Calculated properties

compound; space group; system; method; remark; result
Hg6Si2O7; C2/m; Zn substituting for Hg (site 2 of 2), 1 in 12; PBEsol; doubtful; lattice constant b 7.617 Å
orthorhombic Fe3Ni; Cmmm, No. 65; -; PBEsol; -; "lattice constant b 3.900 Å; lattice constant c 7.819 Å; density 8.570 g/cm³; mean distance to the nearest neighbour 2.413 Å; shortest distance between two atoms 2.410 Å"
triclinic Se5S; P1, No. 1; Sb at the Se position (site 2 of 5), 4% Sb-doped; rev-vdW-DF2; -; "lattice constant b 6.418 Å; lattice constant c 6.603 Å; mean distance from the doped site to its 2 nearest neighbours 2.684 Å; change in volume per atom 0.117 %"
monoclinic Sb4SeTe5; C2/m, No. 12; Si at the Sb position (next to 2 Se and 4 Te), 25% Si-doped; rev-vdW-DF2; -; "lattice constant b 4.143 Å; lattice constant c 7.189 Å; mean distance from the doped site to its 6 nearest neighbours 2.881 Å; change in volume per atom -4.871 %"
monoclinic Na2PS3; C2/m, No. 12; Ba at the Na position (site 2 of 2), substitution level 1/12; r2SCAN; doubtful; lattice constant b 11.34 Å
monoclinic CsRbTl2Bi4O8; C2, No. 5; -; PBE; doubtful; lattice constant b 10.43 Å
triclinic ZrTi3O8; P1, No. 1; -; PBE; -; "lattice constant b 5.669 Å; lattice constant c 7.710 Å; density 4.037 g/cm³; mean distance from Zr to its 6 nearest neighbours 2.082 Å"
monoclinic HfZrO4; Pc, No. 7; F at the O position (site 4 of 4), 12.5% F-doped; PBE; -; "lattice constant b 5.219 Å; lattice constant c 5.367 Å; mean distance from the doped site to its 3 nearest neighbours 2.239 Å; change in volume per atom 1.538 %"